[BEEF-vdW] Ta3Nb3AsP5 (P1), Hf substituting for Ta (next to 4 As and 2 P), 1 in 12: computed energy separation between the highest filled and lowest empty states = 0.000 eV
[revTPSS] β-molybdenum disilicide (P6222, No. 180): computed energy separation between the highest filled and lowest empty states = 0.091 eV
[DFT (LDA)] Hg2Zn6S5Se3 (R3m, No. 160), neutral S monovacancy (site 2 of 5), calculated in a cell of 48 atoms: computed energy separation between the highest filled and lowest empty states = 0.000 eV
[SCAN+rVV10] RbPbAs (P63mc, No. 186), Au substituting for Pb, 1/8 substitution (remark: doubtful: the moment doesn't fit the electron count, so bands are partly filled on this k-mesh): computed energy separation between the highest filled and lowest empty states = 0.000 eV
[DFT-r2SCAN] ordered MoSe0.5Te1.5 (P2/m, No. 10), P substituting for Se, 1/4 substitution (remark: doubtful: the moment doesn't fit the electron count, so bands are partly filled on this k-mesh): computed energy separation between the highest filled and lowest empty states = 0.000 eV
[optPBE-vdW] SiSb4Te7 (P-3m1, No. 164), Bi substituting for Si, 1/4 substitution: computed energy separation between the highest filled and lowest empty states = 0.000 eV
[MS0] In3PSb2 (P3m1, No. 156), neutral P-on-In antisite defect (site 4 of 6), calculated in a cell of 36 atoms: computed energy separation between the highest filled and lowest empty states = 0.000 eV
[vdW-DF-C09] In4GaP2Sb3 (P1, No. 1), Al substituting for In (site 1 of 4), 1/16 substitution: computed energy separation between the highest filled and lowest empty states = 0.000 eV
[DFT-HSE06] Ga6PAs2Sb3 (P1), Sn substituting for Sb (site 3 of 3), 1 in 6: computed energy separation between the highest filled and lowest empty states = 0.000 eV
[DFT-HSE06] Ga3Al3AsSb5 (P3m1, No. 156), Zn substituting for Ga (site 2 of 3), 1/12 substitution: computed energy separation between the highest filled and lowest empty states = 0.000 eV
[r2SCAN+rVV10] orthorhombic calcium titanium oxide, Bi substituting for Ca, 25% Bi doping: computed energy separation between the highest filled and lowest empty states = 0.000 eV
[PBE0] RbC2N2I3 (Pmmn), neutral N vacancy, 32-atom cell: computed energy separation between the highest filled and lowest empty states = 2.396 eV, net spin magnetization integrated over the cell = 1 μ_B
[DFT-HSE06] InAlAsSb (Pm, No. 6), neutral Sb monovacancy (next to 2 Al and 2 In), calculated in a cell of 24 atoms: computed energy separation between the highest filled and lowest empty states = 0.000 eV
[DFT-HSE06] SrSn2 (P-3m1, No. 164), Zn substituting for Sn, 1/18 substitution: computed energy separation between the highest filled and lowest empty states = 0.000 eV
[DFT-HSE06] tetragonal zinc phosphide, Sb substituting for Zn (site 3 of 3), 1/24 substitution: computed energy separation between the highest filled and lowest empty states = 0.000 eV
[DFT (LDA)] Y6Sc6ON11 (P1, No. 1), dopants far apart: computed energy separation between the highest filled and lowest empty states = 0.000 eV
[DFT-PBEsol] Rb2LaBiSe4 (P2/m, No. 10), Zn substituting for Bi, 1/4 substitution: computed energy separation between the highest filled and lowest empty states = 0.383 eV
[DFT-HSE06] TiSi3C4 (P3m1, No. 156), vanadium substituting for Ti (site 1 of 2), 25% V doping: computed energy separation between the highest filled and lowest empty states = 0.000 eV, net spin magnetization integrated over the cell = 1 μ_B, highest spin moment of any atom = 0.810 μ_B
[DFT-PBEsol] Eu2OI2 (Ibam, No. 72), S substituting for O, 1/6 substitution: computed energy separation between the highest filled and lowest empty states = 0.000 eV
[DFT (LDA)] Sn3GeSSe7 (P3m1), neutral S-on-Sn antisite (site 3 of 3), 48-atom cell: computed energy separation between the highest filled and lowest empty states = 0.109 eV
[PBE0] GaAlB2N4 (P3m1, No. 156), Pb substituting for Ga (site 2 of 2), 12.5% Pb doping: computed energy separation between the highest filled and lowest empty states = 1.904 eV, net spin magnetization integrated over the cell = 1 μ_B, highest spin moment of any atom = 0.290 μ_B
[DFT-HSE06] sillimanite (Al2SiO5), Ni substituting for Al (6-fold site), 1/8 substitution: computed energy separation between the highest filled and lowest empty states = 2.767 eV, net spin magnetization integrated over the cell = 1 μ_B, highest spin moment of any atom = 0.922 μ_B
[DFT-PBEsol] Cs4KLiFe2F12 (R-3m, No. 166), Mn substituting for Fe, 1/4 substitution (remark: doubtful: two programs disagree under PBEsol): computed energy separation between the highest filled and lowest empty states = 0.202 eV
[DD-RSH-CAM] GeBi2Te4 (R-3m, No. 166), Pd substituting for Ge, 1/4 substitution: computed energy separation between the highest filled and lowest empty states = 0.273 eV, net spin magnetization integrated over the cell = 2 μ_B, highest spin moment of any atom = 0.723 μ_B
[DD-PBE0] Ca2YAgSe4 (P2/m, No. 10), P substituting for Se (next to 2 Ag, 3 Ca and 1 Y), 1/16 substitution: computed energy separation between the highest filled and lowest empty states = 0.000 eV
[HISS+SOC] niobium diarsenide (C2/m, No. 12), vanadium substituting for Nb, 1/16 substitution: computed energy separation between the highest filled and lowest empty states = 0.029 eV
[DFT-HSE06] Pt4S4SeTe3 (Cm): computed energy separation between the highest filled and lowest empty states = 0.000 eV
[CAM-B3LYP] CaV2O5 (P21/m): computed energy separation between the highest filled and lowest empty states = 6.869 eV, highest spin moment of any atom = 0.783 μ_B
[DFT-HSE06] zircon lutetium orthovanadate, Ti substituting for Lu, 1/6 substitution: computed energy separation between the highest filled and lowest empty states = 2.228 eV, net spin magnetization integrated over the cell = 1 μ_B, highest spin moment of any atom = 0.878 μ_B
[DFT-HSE06] ordered Hg0.875Zn0.125Te (Pm, No. 6), P substituting for Te (site 4 of 8), 1/16 substitution: computed energy separation between the highest filled and lowest empty states = 0.000 eV
[DD-r2SCANH] AgAlGeO4 (I-4, No. 82), Pb substituting for Al, 1/5 substitution: computed energy separation between the highest filled and lowest empty states = 2.472 eV, net spin magnetization integrated over the cell = 1 μ_B, highest spin moment of any atom = 0.201 μ_B
[DD-RSH-CAM] Gd2CuS2Te2O14 (P-1, No. 2), neutral O monovacancy (site 1 of 7), calculated in a cell of 42 atoms: computed energy separation between the highest filled and lowest empty states = 6.462 eV, net spin magnetization integrated over the cell = 30 μ_B, highest spin moment of any atom = 6.991 μ_B